Simulation summary

- gas-phase ion-pair dissociation e⁻ + CHFBr2 → CFBr2⁺ + H⁻ + e⁻: PBE0-D3(BJ)//ωB97X-D3(BJ) (remark: not checked against measurements) E_th (thermochemical, 0 K) 11.37 eV
- isolated neutral O–P atom pair, lowest-energy electronic solution found, vs. two non-interacting atoms: scalar-relativistic CCSD(T) (remark: not checked against measurements) potential energy of interaction with the atoms 0.8 Å apart 68.33 eV, potential energy of interaction with the atoms 0.9 Å apart 34.51 eV, potential energy of interaction with the atoms 1 Å apart 15.00 eV, potential energy of interaction with the atoms 1.1 Å apart 4.116 eV, potential energy of interaction with the atoms 1.2 Å apart -1.707 eV, potential energy of interaction with the atoms 1.3 Å apart -4.577 eV
- isolated neutral P–Br atom pair, lowest-energy electronic solution found, vs. two non-interacting atoms: scalar-relativistic ωB97M-V (remark: not checked against measurements) potential energy of interaction with the atoms 0.5 Å apart 1069.5 eV, potential energy of interaction with the atoms 0.6 Å apart 598.7 eV, potential energy of interaction with the atoms 0.7 Å apart 354.5 eV, potential energy of interaction with the atoms 0.8 Å apart 224.5 eV, potential energy of interaction with the atoms 0.9 Å apart 148.7 eV, potential energy of interaction with the atoms 1 Å apart 99.91 eV
- rs-MgO (16-f.u. supercell, 4 Mg replaced with Be), one quasi-random cell, (111) film at +2% biaxial strain, space group P1, pseudocubic axes a ≤ b ≤ c, single domain at 0 K and fixed strain: LDA (remark: the same calculation in r2SCAN+rVV10 missed its lab check; for one orientation of the dopants; r2SCAN+rVV10 misses the rise in permittivity seen in real (Be,Mg)O films) orientationally averaged static dielectric constant 10.2, out-of-plane static dielectric constant 9.58, static k-value in the a direction 9.90, b-axis static k value 10.3, c-axis static κ 10.4
- an isolated pair of neutral Br and In atoms, lowest electronic state found, relative to the separate atoms: scalar-relativistic CCSD(T) (remark: not checked against measurements) potential energy of interaction with the atoms 1.6 Å apart 13.68 eV, potential energy of interaction with the atoms 1.8 Å apart 3.594 eV, potential energy of interaction with the atoms 2 Å apart -1.109 eV, potential energy of interaction with the atoms 2.2 Å apart -3.167 eV
- gas-phase DEA reaction ScBr2(NH2) + e⁻ → ScBr(NH2)⁻ + Br: PBE0-D3(BJ)//ωB97X-D3(BJ) (remark: not checked against measurements) E_th (thermochemical, 0 K) 3.74 eV
- a free-standing (101) film of 5 cation layers cut from tetragonal (P42/nmc) ZrO2, indexed on a 3.6 × 3.6 × 5.2 Å cell, with 1 HCl taken up on each face per 45 Å² cell: r²SCAN+rVV10 (remark: not checked against measurements) interlayer spacing between cation layers 1 and 2 (numbered from the surface, averaged over both faces) 2.954 Å, interlayer spacing between cation layers 2 and 3 (numbered from the surface, averaged over both faces) 2.960 Å
- HfCl4 on GaN(10-10) where each outermost Ga holds one NH2 and each outermost N holds one H, molecular adsorption, coverage 1.01 nm⁻²: HSE06-D3//r²SCAN+rVV10 (remark: not checked against measurements) adsorption energy (negative if bound) -2.66 eV
- adsorbate-free Rh(111) surface, ordered monolayer of the thiol C18H38S (R-SH → RS* + ½ H2, R = octadecyl): rev-vdW-DF2 (remark: this kind of calculation missed its lab check) coverage Γ of lowest E per molecule (tested at 4.02, 4.6 and 5.36) 4.02 molecules/nm²
- amorphous oxide with a metal composition of In:Ga:Zn = 1:3:6, In atom (with a share of the trapped electrons; neighbours O at 2.09, 2.29, 2.37 and 2.52 Å; nearest metal Zn at 2.97 Å; 1.81 Å from the defect) at an O vacancy (charge 0; the missing O was bonded to 2 In, 1 Ga and 1 Zn; nearest metals Zn at 1.8 Å, In at 1.8 Å, Ga at 2.3 Å, In at 2.6 Å and Zn at 3.3 Å): r²SCAN (remark: a learned potential made the glass; it may ionize in a larger cell) increase in s-electron count within the atomic sphere relative to the same atom without the defect 0.21
- clean alpha-Al2O3 (0001), ordered monolayer of the phosphonic acid C11H25O3P (R-PO(OH)2 → RPO3H* + H*, R = undecyl, H* on a surface anion): BEEF-vdW on rev-vdW-DF2 geometries (remark: this kind of calculation missed its lab check; at one density or more, protons moved, so the layer isn't quite the equation's product; at one density or more, includes a rearrangement of the surface) coverage Γ of lowest E per molecule (tested at 2.56, 3.41 and 5.11) 2.56 molecules/nm²
- H atom loss from gaseous ZrH2Cl2 to form ZrHCl2: CCSD(T)//ωB97X-D3(BJ) (remark: not checked against measurements) bond strength (BDE, 0 K) 3.00 eV
- Sc/P co-doped tetragonal Hf0.5Zr0.5O2 (P42/nmc) with 3.12% Sc and 3.12% P on the cation sites, fully relaxed, single Hf15Zr15ScPO64 SQS: LDA (remark: not checked against measurements) smallest pseudocubic lattice constant 5.017 Å, intermediate pseudo-cubic cell parameter 5.018 Å, longest edge of the pseudocubic cell 5.091 Å
- O at an interstitial site in a-InGaZnO4, at a site where it rests at charge 0 as a peroxide ion, with O bonded to In at 2.15 Å, Ga at 2.20 Å, In at 2.30 Å, and O bonded to Ga at 1.95 Å, Zn at 2.13 Å, Fermi level at the conduction band minimum, against ½O2: HSE06 (relaxed in HSE06) (remark: a learned potential made the glass; not checked against measurements, and a related check on crystals missed; one site in one model) E_form, charge state 0 0.89 eV
- elementary step Co(CH2CHCH2)(CO)* + * → Co(CO)* + CH2CHCH2* on Co(0001): harmonic transition-state theory on r²SCAN+rVV10//rev-vdW-DF2 (remark: the same calculation in rev-vdW-DF2 missed its lab check on barriers; DFT didn't follow the whole path) log10 k_f(200 °C) in s⁻¹ 3.7, log10 k_f(300 °C) in s⁻¹ 5.2, log10 k_f(400 °C) in s⁻¹ 6.3, log10 of the site-normalized backward rate constant in s⁻¹ at unit coverages, 300 °C 4.8
- the reaction Al(Me-amd)* → Al* + Me-amd* on Al/Co-terminated CoAl(110), Me-amd: N,N'-dimethylacetamidinate: harmonic transition-state theory on optB88-vdW//rev-vdW-DF2 (remark: the same calculation in rev-vdW-DF2 missed its lab check on barriers; a much lower path may exist; DFT didn't follow the whole path) log10 k_f(200 °C) in s⁻¹ -4.6, log10 k_f(300 °C) in s⁻¹ -2.0, log10 k_f(400 °C) in s⁻¹ -0.2, log10 of the site-normalized backward rate constant in s⁻¹ at unit coverages, 300 °C 6.2
- bare Mo(110) vs. a-HfO2 (6.7 OH/nm²), initial uptake of trimethylindium with no inhibitor, precursor partial pressure 10 Pa: transition-state theory on rev-vdW-DF2//r²SCAN+rVV10 (no better than guessing on published processes) (remark: this method missed its lab check on sticking probabilities; first steps on ideal surfaces, not a film's selectivity; one patch of a glass that a learned potential made; this approach missed its lab check on selectivity; uptake on Mo(110) may be too high) decadic logarithm of the uptake rate ratio r(Mo(110))/r(HfO2) at 150 °C 0.0, decadic logarithm of the uptake rate ratio r(Mo(110))/r(HfO2) at 250 °C 0.5, decadic logarithm of the uptake rate ratio r(Mo(110))/r(HfO2) at 350 °C 1.2
- rocksalt ZrN, O_N center: r²SCAN (remark: not checked against measurements) one third of the trace of the isotropic elastic dipole tensor, Tr(P)/3 (positive if the defect expands the lattice) 0.5 eV
- dissociation of adsorbed CH2C(N)NH2 into adsorbed CH2C(N)NH and H on the Ni/Si-terminated NiSi(111) surface: harmonic transition-state theory on optB88-vdW//rev-vdW-DF2 (remark: the same calculation in rev-vdW-DF2 missed its lab check on barriers; the surface itself rearranges) log10 k_f(200 °C) in s⁻¹ 1.7, log10 k_f(300 °C) in s⁻¹ 3.5, log10 k_f(400 °C) in s⁻¹ 4.8, log10 of the site-normalized backward rate constant in s⁻¹ at unit coverages, 300 °C -0.2
- Gd-substituted wurtzite AlN (16.7% cation-site substitution), (0001) film, biaxial strain ε = -1%, one quasi-random cation arrangement in an Al40Gd8N48 cell: PBEsol (remark: not checked against measurements) longitudinal acoustic velocity along c (open circuit) 8.31 km s⁻¹
- adsorbed SiH3 on Mo(110) with preadsorbed N(CH3)2 at 4.5 per nm², in-plane cell area 1.12 nm²: rev-vdW-DF2 (remark: the layer rearranges into a higher form than its reference, and a lower one may exist) shortest interfacial Si–Mo bond, adsorbate Si to surface Mo 2.44 Å, shortest interfacial H–Mo bond, adsorbate H to surface Mo 1.84 Å, longest Si-H bond length in the adsorbate 1.78 Å
- gas-phase reaction IrCl4 → IrCl3 + Cl: CCSD(T)//PBE0-D3(BJ) (remark: not checked against measurements; a ground state's spin is unsure; a large T1 diagnostic; the program warned about an electronic state) bond dissociation energy at 298 K (as an enthalpy) 231.5 kJ/mol
- Co_Mo with an adjacent S vacancy in freestanding single-layer 2H-MoS2: rev-vdW-DF2 (remark: not checked against measurements) formation energy when neutral (from hcp Co, bcc Mo and α-S) 4.95 eV
- ScAl7N8 (space group Cm), Co_i center, ordered phase of the alloy: DD-RSH-CAM (remark: a lower state may be missing; less sure for a partly filled d or f shell; this method missed its lab check) trap level E_t − E_v (2+/+) 3.19 eV, trap depth E_c − E_t (2+/+) 2.82 eV, trap level E_t − E_v (+/0) 5.15 eV, trap depth E_c − E_t (+/0) 0.86 eV, trap level E_t − E_v (0/-) 5.64 eV, trap depth E_c − E_t (0/-) 0.37 eV
- (334)[1-10] symmetric tilt CSL boundary (Σ = 17) in diamond-lattice Si: r²SCAN (remark: may depend on the cell's size) largest interstitial void radius, measured to the nearest nucleus 2.75 Å
- Ru2Al3 (space group I4/mmm): r²SCAN unit cell dimension a 3.077 Å, lattice constant c 14.286 Å
- low-cristobalite SiO2 (101) facet terminated by single silanols at 4.9/nm², Mo atom (in Cl3HMoS; bonded to 3 Cl and S, and to O of the surface) of the adsorbed product of the step O-MoCl4* + H2S → O-MoCl3(SH)* + HCl (earlier: MoCl5 binds at O-H and loses Cl as HCl), coverage 0.61 × 10¹⁴ cm⁻²: r²SCAN ΔSCF on r²SCAN+rVV10 geometries (remark: not checked against measurements; the product may have lower forms; about the mean of a spin-split line; functionals disagree widely; less sure for a transition metal in a compound) initial-state part of the Mo 3d5/2 shift (relative to Mo bonded to 6 C in gaseous hexacarbonylmolybdenum) 3.94 eV
- baddeleyite-type HfO2, F_O center, charge 0, spin 1/2, on the O site with 3 Hf at a mean 2.08 Å, about C1 symmetry, nucleus: Hf with 7 O at 2.07 to 2.25 Å, 3.2 Å from the atom with the most spin: HSE06 (remark: hardly checked against measurements for such a metal; the orbital term is left out, and may be large; the isotropic part lacks core polarization) ¹⁷⁷Hf principal hyperfine coupling constant (smallest in magnitude) -7.07 MHz, principal component of A(¹⁷⁷Hf) with the second-largest magnitude -23.1 MHz, largest-magnitude principal value of the ¹⁷⁷Hf hyperfine tensor -25.1 MHz
- Ru (space group P6_3/mmc), free-standing 0.68 nm thick (11-20) film, thickness 5 ML, temperature 300 K, current direction [0001], resolved by atomic-sphere weights: r²SCAN (remark: magnetic here, unlike the bulk, perhaps spuriously; functionals differ widely on its moments) layer-resolved ballistic conductance fraction (layer 1 from the top) 22.7 %, layer-resolved ballistic conductance fraction (layer 2 from the top) 18.0 %, layer-resolved ballistic conductance fraction (layer 3 from the top) 18.6 %
- isolated neutral Cu–Sb atom pair, lowest state found, impact parameter b = 0, vs. E_cm: scalar-relativistic Hartree-Fock (remark: not checked against measurements) closest-approach distance at 1000 eV 0.629 Å, closest-approach distance at 3000 eV 0.4537 Å
- gas-phase reaction Al(CH3CH(CH3)O)(CH3)2 + B(OH)(OSiH3)2 → Al(OB(OSiH3)2)(CH3)2 + CH3CH(CH3)OH, second reactant: a molecular model of boron's hydroxyl; surface modeled: silica: collision-limit rate theory on PBE0-D3(BJ)//ωB97X-D3(BJ) (remark: not checked against measurements; no saddle was found, and the real rate may be far lower; the pair has a much lower bound form, so the molecule may stay on the site instead; the new group bends back onto the metal, which a surface may not allow) log10 of an upper bound on the high-pressure-limit rate coefficient in cm³ molecule⁻¹ s⁻¹ at 100 °C -9.6, log10 of an upper bound on the high-pressure-limit rate coefficient in cm³ molecule⁻¹ s⁻¹ at 200 °C -9.5, log10 of an upper bound on the high-pressure-limit rate coefficient in cm³ molecule⁻¹ s⁻¹ at 300 °C -9.5, log10 of an upper bound on the high-pressure-limit rate coefficient in cm³ molecule⁻¹ s⁻¹ at 400 °C -9.5
- IrF6/Al(CH3)3 thermal ALD of IrAl (IrF6 dosed first) on Al/Ir-terminated IrAl(110), doses: 10 Pa for 2 s then 100 Pa for 10 s, with 5 s purges: a mean-field microkinetic model on optB88-vdW//rev-vdW-DF2 (worse than guessing on published processes) (remark: this model missed its lab check; saturation is unsure, as dense layers rebuild the surface; no growth of IrAl, with solid AlF3 favoured; that may be false, as this functional puts deposition too far uphill) net Al loading per cycle at T = 200 °C 0.00 atoms/nm², net Ir loading per cycle at T = 200 °C 0.00 atoms/nm², net Al loading per cycle at T = 300 °C 0.00 atoms/nm², net Ir loading per cycle at T = 300 °C 0.00 atoms/nm²